{"compound": "strontium sulphite (SrSO3)", "space_group": "P21/m, #11", "system": "(010) face, 13.1 Å thick layer", "method": "DFT-r2SCAN", "IP [eV]": 5.98}
{"compound": "rock-salt HfN", "space_group": "Fm-3m", "system": "(001) surface, 6.8 Å film", "method": "DFT-r2SCAN", "specific surface energy [J/m²]": 1.62}
{"compound": "HfZrSe2Te2", "space_group": "Pm", "method": "PBE+D3(BJ)", "formation energy per atom [eV per atom]": -1.09}
{"compound": "InGa3Se4", "space_group": "P3m1, #156", "system": "Bi on the Se site (BiSe) (site 4 of 4), 1 of 16 replaced", "method": "DFT-HSE06", "calculated width of the largest electronic gap close to EF [eV]": 1.041, "calculated energy gap between occupied and unoccupied states [eV]": 0.000}
{"compound": "Ti2CN", "space_group": "R-3m, #166", "method": "rev-vdW-DF2", "DOS near EF (about ±0.2 eV) [states/eV per atom]": 0.324, "average vF [10⁵ m/s]": 6.103}
{"compound": "AuGaTe2", "space_group": "R3m", "method": "DFT-PBEsol", "DOS near EF (about ±0.2 eV) [states/eV per atom]": 0.266, "average vF [10⁵ m/s]": 4.420}
{"compound": "(100) Au2SnTe3 surface", "space_group": "Imm2, #44", "system": "4.6 Å thick layer", "method": "PET-OMAD-S (machine-learned potential)", "specific surface energy [J/m²]": 0.18}
{"compound": "(010) CoNiSi2 surface", "space_group": "Pmc21, #26", "system": "5.8 Å thick layer", "method": "DFT-PBEsol", "specific surface energy [J/m²]": 3.32}
{"compound": "AlGaP2", "space_group": "P-4m2, #115", "system": "neutral Al-on-Ga antisite (AlGa), 32-atom simulation cell", "method": "DFT-PBEsol", "mean outward relaxation of the nearest neighbours around the defect [Å]": 0.005, "largest displacement magnitude among host-lattice atoms [Å]": 0.005}
{"compound": "cupric telluride (CuTe)", "space_group": "Fm-3m, #225", "system": "(110) face, 3.8 Å thick layer", "method": "PBE+D3(BJ)", "specific surface energy [J/m²]": 0.84}
{"compound": "SiSSe", "space_group": "P3m1, #156", "system": "sheet, 1 monolayer", "method": "optB86b-vdW", "remark": "doubtful", "electron affinity [eV]": 5.12}
{"compound": "V4Zn5", "space_group": "I4/mmm, #139", "system": "In on the Zn site (In(Zn)) (8-fold site), x_In = 20%", "method": "DFT (LDA)", "remark": "doubtful: the average over energy may be far from the value at the Fermi level itself, and can even change the other way", "DOS near EF (about ±0.4 eV) [states/eV per atom]": 0.613}
{"compound": "Cd2AsPSe6", "system": "neutral Se-on-Cd antisite (site 2 of 2) in a sheet, 30-atom cell, from the pure elements", "method": "WC", "remark": "doubtful: it includes the strain energy of another functional's geometry", "defect formation enthalpy ΔHf [eV]": 2.45}
{"compound": "PbCdSSe", "space_group": "R3m, #160", "method": "DFT-PBEsol", "length of lattice vector a [Å]": 4.091, "lattice parameter c [Å]": 22.95, "crystallographic density Dx [g cm⁻³]": 6.449, "nearest-neighbor distance averaged over all atoms [Å]": 2.646, "separation of the closest pair of atoms [Å]": 2.547}
{"compound": "In2AgSn", "space_group": "P4/mmm", "system": "(110) surface, 4.7 Å film", "method": "PET-OMat-S (machine-learned potential)", "specific surface energy [J/m²]": 0.38}
{"compound": "BaSrHf2O6", "space_group": "Cmmm, #65", "method": "PBEsol+U", "vt (polycrystal) [km s⁻¹]": 3.535, "elastic Debye temperature θD [K]": 484.2}
{"compound": "rokühnite (H4FeO2Cl2)", "system": "(110) face, 11.5 Å thick layer", "method": "SevenNet-l3i5 (machine-learned potential)", "specific surface energy [J/m²]": 0.13}
{"compound": "(110) ScGa surface", "space_group": "Pm-3m, #221", "system": "14.2 Å thick layer", "method": "DFT-PBE", "DOS near EF (about ±0.2 eV) [states/eV per atom]": 0.682}
{"compound": "Ga4Al3InP8", "space_group": "Pm", "method": "DFT-PBEsol", "ΔH_mix relative to GaAlP2 (Pm) and GaInP2 (Pm) [meV per atom]": 2.733}
{"compound": "Sr2AgO4", "space_group": "I4/mmm", "system": "(001) surface, 12.5 Å film", "method": "MACE-MPA-0 (machine-learned potential)", "specific surface energy [J/m²]": 0.62}
{"compound": "WMoTe4", "space_group": "Cm, #8", "system": "sheet, 3 monolayers", "method": "DFT-HSE06", "calculated bandgap energy [eV]": 1.26}
{"compound": "Pb5SeTe4", "space_group": "R-3m, #166", "method": "HSEsol", "calculated bandgap energy [eV]": 0.92}
{"compound": "SrCu2As2", "space_group": "P-3m1, #164", "system": "S on the As site (SAs), x_S = 25%", "method": "DFT-r2SCAN", "length of lattice vector a [Å]": 4.025, "lattice parameter c [Å]": 7.179, "mean dopant-site bond length (CN = 4) [Å]": 2.455, "change in average atomic volume [%]": -2.331}
{"compound": "Ti4AlGeC2", "space_group": "P-6m2", "system": "Cd substituting for Al, under -1.2% of biaxial strain in the (0001) plane (on the ordered crystal's own axes), 1 in 4", "method": "DFT-PBE", "DOS near EF (about ±0.4 eV) [states/eV per atom]": 0.430}